DFT results

O vacancy in amorphous In–Hf–Zn–O with a cation ratio In:Hf:Zn of 3:1:2, 23 sampled electron trap sites, EF at the CBM by r²SCAN (remark: a learned potential made the glass; not checked against measurements) => share of sites whose stable charge is +2 91 %, share of sites whose stable charge is 0 9 %